Calculated properties

When the (10-11) surface of Mo2Al (P-3m1) (11.0 Å film) is calculated with HSE06 (remark: doubtful: it includes the strain energy of another functional's geometry), the surface energy is 2.7 J/m².